First-principles data

the gas-phase EI fragmentation PtBr(CO) + e⁻ → [Pt(CO)]⁺ + Br + 2e⁻ was studied in ωB97M-V//ωB97X-D3(BJ) (remark: not checked against measurements), where its reaction threshold energy from thermochemistry at 0 K equals 11.62 eV.